cubic O5Rb2Si2 (P-43m, cubic), temperature: 300 by Boltzmann equation in PET-MAD, on a structure that the potential relaxed and DFT didn't => mean lattice thermal conductivity at 300 K by the Boltzmann equation in a learned potential 1.41 W/(m K), lattice thermal conductivity in its best direction at 300 K by the Boltzmann equation in a learned potential 1.41 W/(m K), lattice thermal conductivity in its worst direction at 300 K by the Boltzmann equation in a learned potential 1.41 W/(m K), ratio of the best direction's lattice thermal conductivity to the worst's at 300 K by the Boltzmann equation in a learned potential 1.00, mean lattice thermal conductivity with one isotope of each element at 300 K by the Boltzmann equation in a learned potential 1.43 W/(m K), mean width of the phonons, as a share of their frequency, at 300 K by the Boltzmann equation in a learned potential 2.74 %